First-principles data

Formula; System; Functional; Remark; Infrared intensity per cell for polarization perpendicular to the surface [km/mol]
hydroxylated (101) face of α-cristobalite SiO2 with 4.9 OH nm⁻² present as single silanols; "band of the O-H stretch of weakly hydrogen-bonded OH bonded to Si (the higher in wavenumber of 2 such; one mode per cell) at the reacting site before the step O-H* + Ir(MeCp)(chd) → O-Ir(chd)* + MeCpH (chd = 1,3-cyclohexadiene), computational cell 1.6 nm² in area"; r2SCAN+rVV10; not checked against measurements; 4.2